Calculations on a loss peak (mostly the O-H stretch of OH bonded to Si) in the infrared difference spectrum (after less before, reacting groups only, field normal to the surface, 20 cm-1 line width) of the step O-H* + RuCp2 → O-Ru(C5H5)* + CpH on α-cristobalite SiO2(101) with 4.9 single silanols per nm² (1.6 nm² cell) with r2SCAN+rVV10 (remark: such values missed their lab check in r2SCAN+rVV10; the product may have lower forms) yield a harmonic frequency ω of 3771 cm-1.
Calculations on the 12 O atoms (those within 4 Å of the defect) at an O vacancy (charge +2; the missing O was bonded to 4 Zn; nearest metals Zn at 2.4 Å, Zn at 2.5 Å, Zn at 2.5 Å, Zn at 2.7 Å and Zn at 3.6 Å) in amorphous Ga-Zn oxide (Ga:Zn = 1:5) with r2SCAN meta-GGA (remark: not checked against measurements; a learned potential made the glass; without the cell's charged background, about 0.2 eV higher per unit of positive charge) yield a mean initial-state O 1s core-level shift (CLS) in binding energy vs. the same atoms without the defect of 0.39 eV.
Calculations on CaTiO3 (perovskite, 8 f.u. cell, 1 Sc in place of Ti, 1 F in place of O) (lowest-energy configuration found, zero stress, space group P1, pseudocubic axes with a ≤ b ≤ c) with PBEsol on r2SCAN+rVV10 geometries (remark: not checked against measurements) yield a mean Sc Born charge Z* parallel to a of 5.19 e, an average Sc Born charge Z* parallel to b of 5.22 e, an average c-axis Born charge of scandium of 3.83 e, a mean O Born charge Z* parallel to a of -3.02 e, an average O Born charge Z* parallel to b of -3.02 e and an average c-axis Born charge of oxygen of -2.86 e.
With HSE06 hybrid DFT, we obtain for LaRu2P2 (I4/mmm) (r2SCAN structure) a vF (Fermi-surface average) of 6.64 ×10⁵ m/s.
Calculations on wurtzite AlN:La with 8.33% cation substitution and La columns running along the c axis (Al44La4N48 cell at its equilibrium lattice parameters) with HSE06 on r2SCAN+rVV10 geometries (remark: this method missed its lab check) yield a calculated bandgap energy (counting any defect levels) of 4.58 eV.
With r2SCAN ΔSCF on r2SCAN+rVV10 geometries, we obtain for a surface In atom (bonded to 4 O, and to N of the adsorbate; 1.1 Å below the adsorbate-free surface's top heavy atom) beside intact adsorbed Hf(NMe2)4 on clean amorphous InGaZnO4 surface (adsorbed at an areal density of 0.86/nm²) (remark: its lab check passed, but had no case like this; one small patch, and a learned potential made the glass; partly dissociated, with a bond stretched by over 18%) a ΔBE(In 3d5/2) vs. the substrate peak of -0.19 eV, an initial-state contribution to the substrate-referenced indium 3d5/2 binding-energy shift of -0.13 eV and a final-state (screening) contribution to the In 3d5/2 binding energy shift from the substrate line of -0.06 eV.
Calculations on vacancy-mediated migration of Cu in Ta (Im-3m) (substituting for Ta, as a complex with a vacant Ta site) with r2SCAN meta-GGA (remark: this method missed its lab check on differences between solutes) yield a diffusion activation energy at the equilibrium vacancy concentration of 3.93 eV and a diffusion activation energy at constant vacancy concentration of 0.76 eV.
With r2SCAN-D4//ωB97X-D3(BJ), we obtain for the gas-phase dissociative ionization e⁻ + SiI(NMe2)3 → Si(NMe2)3⁺ + I + 2 e⁻ (remark: not checked against measurements) a thermodynamic threshold (T = 0 K) of 8.45 eV.
Calculations on a free-standing (10-10) film of 6 cation layers cut from wurtzite (P63mc) ZnO (2×1 cell, with 1 H2O taken up on each face per 34 Å² cell) with r2SCAN+rVV10 (remark: not checked against measurements) yield a cation interlayer relaxation Δd_1,2 vs. bulk (counted from the surface inward, top and bottom averaged) of -0.9 %, a cation interlayer relaxation Δd_2,3 vs. bulk (counted from the surface inward, top and bottom averaged) of -0.2 % and a cation interlayer relaxation Δd_3,4 vs. bulk (counted from the surface inward, top and bottom averaged) of -0.1 %.
With harmonic transition-state theory on RPBE//rev-vdW-DF2, we obtain for the reaction Cu(acac)2* → Cu(CH3C(O)CHC(CH2)O)(acac)* + H* on Al-terminated θ-CuAl2(001) precovered with 2.7 C2H5 per nm² (1.83 nm² cell, acac: acetylacetonate) (remark: the surface itself rearranges; a bond is so stretched that an adsorbate may be little more than its pieces; it may split as it lands; may be too fast, as any rise to the separated fragments isn't counted) a log10 of the forward rate constant in s⁻¹ at 200 °C of 6.3, a log10 of the forward rate constant in s⁻¹ at 300 °C of 7.4 and a log10 of the forward rate constant in s⁻¹ at 400 °C of 8.2.
With r2SCAN meta-GGA, we obtain for an O atom (bonded to 4 In at 2.07 to 2.26 Å) in amorphous In2O3 (defect-free, quenched sample 4) (remark: such values missed their lab check; a learned potential made the glass) a C_Q(¹⁷O) of -1.85 MHz and a quadrupolar asymmetry of 0.47.
With RPBE//r2SCAN+rVV10, we obtain for the reaction Al(CH3)3* → Al vacancy + Al(CH3)3(g) at a top Al atom (originally bonded to 3 O and 3 F) on α-Al2O3(0001) slab with a fluorinated surface holding 15.3 F per nm² (A = 1.37 nm² per surface cell) (remark: not checked against measurements) an energy to desorb the etch product of -0.53 eV.
Calculations on CH3C* → CH2C* + H* on the N-terminated ε-TaN(10-11) surface with harmonic transition-state theory on RPBE//rev-vdW-DF2 (remark: the barrier may be too low, as DFT didn't follow the whole path; the saddle is mainly another motion than the bond's breaking) yield a log10 of the forward rate constant in s⁻¹ at 200 °C of 3.5, a log10 of the forward rate constant in s⁻¹ at 300 °C of 5.0, a log10 of the forward rate constant in s⁻¹ at 400 °C of 6.2 and a log10(k_rev/s⁻¹) at 300 °C, per site at unit coverages of 2.6.
Calculations on Sr in place of Hf at the 180° domain wall on (100) in polar orthorhombic (Pca21) HfO2 (with the tetragonal pattern reversed and the polar layers in register, charge -2, defect at (0, 0, 0) of the non-polar parent's cell, one defect per 51 Å² of wall, wall moving with oxygen crossing the cation plane) with PBEsol on r2SCAN+rVV10 geometries (remark: not checked against measurements) yield a domain-wall propagation barrier in the absence of the defect, at equal wall area of 0.103 eV.
Calculations on the gas-phase dissociation RhCp(CO)(NCMe) → RhCp(CO) + MeCN (NCMe: acetonitrile) with r2SCAN-D4//ωB97X-D3(BJ) (remark: not checked against measurements; a ground state's spin is unsure) yield a bond dissociation energy at 0 K of 1.52 eV.
With r2SCAN meta-GGA, we obtain for Si_Al in wurtzite AlN (P6_3mc) a Bader charge of the Si atom in charge state +1 of 3.15 e.